{"compound": "Ga4Hf4N4S3", "space_group": "P-3m1, #164", "method": "r²SCAN+rVV10, for the best-conducting or the mean polarisation", "remark": "above a zero of ε1 at 0.73 eV that is too damped to count", "energy of the lowest plasmon for the best-conducting or the mean polarisation [eV]": 17.17}
{"compound": "Ba2GeTe", "space_group": "Cmcm, #63", "method": "r²SCAN+rVV10, for the best-conducting or the mean polarisation", "remark": "above a zero of ε1 at 0.41 eV that is too damped to count", "energy of the lowest plasmon for the best-conducting or the mean polarisation [eV]": 10.43}